First-principles data

At the r2SCAN+rVV10 level, Im-3m Na(110) on Pnma PtSi(101) shows a work of separation of 1.73 J/m², a shortest distance across of 2.91 Å and a contact potential of -2.18 eV.

According to r2SCAN+rVV10, monolayer SnO contacted by Au(111) has a unrelaxed work of separation of 1.07 J/m², a spacing of 2.38 Å, a work function of the contact of 5.17 eV and a change of vacuum level on adding the sheet of -1.49 eV.

At the r2SCAN+rVV10 level, Zr₂Ni(101) with a Zr(0001) overlayer shows a work of separation of 3.32 J/m², a shortest distance across of 2.60 Å and a contact potential of 0.804 eV.

According to r2SCAN+rVV10, ErAuSn(100) with a NdOBr(001) overlayer has a work of separation of 0.344 J/m², a shortest distance across of 2.87 Å and an interface dipole of -0.441 eV.

According to r²SCAN, ZrMoP (P6̄2m) has a volume of 16.0 Å³/atom.

According to r2SCAN+rVV10, NaInSe₂(101̄4) with a Nb(110) overlayer has a shortest distance across of 2.54 Å and an interface dipole of 1.02 eV.

According to r2SCAN+rVV10, cubic TaN(100) with a Pd₃B(110) overlayer, lattice match 2 has a work of separation of 2.63 J/m², a shortest distance across of 2.09 Å and a contact potential of 1.84 eV.

At the r2SCAN+rVV10 level, Hf(0001) with a hexagonal NbN(101̄1) overlayer shows a work of separation of 3.98 J/m², a shortest distance across of 2.28 Å and a contact potential of -1.04 eV.